r²SCAN+U gives nickel(II) dichromate (NiCr2O7) [C2/c] an atomic volume of 13.1 A^3/atom.
r2SCAN predicts that RaBaWO5 [Pnma] has a density ρ of 8.25 g cm⁻³, an energy relative to the most stable decomposition products of -4 meV atom⁻¹ and an energy of cohesion of 6.12 eV/atom.
HSE06 gives TlSmSe2 [R-3m] (remark: 4f levels left out) a calculated minimum direct energy gap of 2.51 eV and a calculated energy gap including spin-orbit interaction of 1.75 eV.
r2SCAN predicts that the (100) surface plane of Sc3ZnC [Pm-3m] has an E_surf of 1.26 J m-2.
r²SCAN+rVV10 predicts that double perovskite Ba2YBiO6 [Fm-3m] has a bulk modulus K of 133 GPa.
r2SCAN predicts that the (100) surface plane of Hf2TiSi2 [P4/mbm] has an E_surf of 2.24 J m-2.
r2SCAN predicts that the (170) surface plane of NbW2B [Cmcm] has a WF of 4.71 eV.
GW (G0W0@r²SCAN) predicts that Li2Mg3BeIn2Te8 [C2] (start: r²SCAN) has a calculated band gap Eg of 3.20 eV.
LDA predicts that Mg3BeAl4Si4C9 [Cmcm] has a net magnetic moment μ of 0.00 Bohr magnetons per atom.
r2SCAN gives tribarium diarsenate (Ba3(AsO4)2) [R-3m] a calculated minimum direct energy gap of 5.38 eV.
r2SCAN gives the (001) surface plane of tetragonal yttrium oxide fluoride [P4/nmm] an E_surf of 1.01 J m-2.
derived from HSE06, and from the study of doping limits (r²SCAN, against HSE06's band edges) gives Li15Mg3N7 [P3m1] an energy difference between the n-type and p-type doping limits of 0.56 eV.
evGW0 predicts that ordered Sr0.5Ca0.5HfO3 [P2_1/m] has a calculated band gap Eg of 6.94 eV.
HSE06 predicts that BiHf5Si5BO24 [Imm2] has a calculated energy gap including spin-orbit interaction of 2.51 eV.
r2SCAN gives ordered In0.25Al0.75N [Cm] a bulk modulus K of 189 GPa.
r2SCAN gives the (001) surface of Cu29Be3Ge4 [Cm] a chlorine adsorption energy calculated with the r²SCAN functional of -1.35 eV, a ΔE_ads(OH) at the r²SCAN level of -1.94 eV and a r²SCAN adsorption energy difference ΔE_Cl − ΔE_OH of 0.58 eV.
r2SCAN gives W28Tc4Si7 [P4mm] a formation enthalpy of -0.12 eV/atom.
r²SCANh predicts that Ag7Cu8InAl16S32 [Cm] has a net magnetic moment μ of 0.00 Bohr magnetons per atom.
r2SCAN gives Sc3Ag2Zn2 [I4mm] a bulk modulus K of 88 GPa.
r²SCAN+rVV10 predicts that (H3O)Ti2O3(HF)F3·2H2O [P21] has a density ρ of 2.49 g cm⁻³, an energy relative to the most stable decomposition products of 63 meV atom⁻¹ and an energy of cohesion of 4.46 eV/atom.
r²SCAN+D4 predicts that zeta-divanadium pentoxide has a mean surface energy of the equilibrium morphology of 0.30 J m-2, a fractional area of the dominant set of symmetry-equivalent faces on the Wulff polyhedron of 45 %, a Wulff shape flatness of 2.03, an equilibrium crystal shape (ECS) elongation of 1.15, a Wadell sphericity of the Wulff polyhedron of 0.79 and a formation energy of a 5-nanometer particle of -2.412 eV/atom.
r2SCAN predicts that Na2CaTaAs3 [Pnma] has an atomic volume of 26.4 A^3/atom.
r²SCANh gives SrBi12Sc10HfO36 [P1] an atomic volume of 13.9 A^3/atom.
r²SCAN+rVV10 predicts that Tl5GaS4 [Pmmn] has a formation enthalpy of -0.51 eV/atom.
r²SCAN+rVV10 predicts that In5Bi2Te [Cm] has a formation enthalpy of -0.09 eV/atom.
HSE06 predicts that Ca7Cu8NiO16 [Amm2] has a net magnetic moment μ of 0.00 Bohr magnetons per atom.
r²SCANh predicts that Sr8Bi12O25 [Pmm2] has a calculated band gap Eg of 1.61 eV.
r2SCAN gives the (001) surface plane of Ti4CuAu3 [P4mm] an E_surf of 1.48 J m-2.
r2SCAN gives the (310) surface plane of HfTi4N [C2/c] an E_surf of 2.34 J m-2.
r2SCAN gives Bi16AuZr15O56 [P1] an atomic volume of 14.8 A^3/atom.
r²SCAN+rVV10 predicts that Ca2Mg7NiTe9 [R3m] has an atomic volume of 26.1 A^3/atom.
r²SCAN+U gives FeAlO3 [C2/m] a shear modulus of 71 GPa and a Young's modulus of elasticity of 188 GPa.